Crystal & Case & Theory & Average bond length for the stretching mode [angstrom] \\
\hline
SiO$_2$(101) (α-cristobalite, 4.9 single silanols/nm²) & band of the O-H stretch of weakly hydrogen-bonded OH bonded to Si (the higher in wavenumber of 2 such; 2 modes per cell) at the reacting site before the step O-H* + SiMe2(NMe2)2 → O-SiMe(NMe2)2* + CH4, A$_{cell}$ = 1.6 nm² & PBEsol & 0.979 \\